Simulation summary

* chalcopyrite CuGaS2, Te substitutional on Cu, on 1 of 8 sublattice sites: DFT-PBEsol total spin moment per cell 1 Bohr magnetons, maximum site-projected spin moment 0.179 Bohr magnetons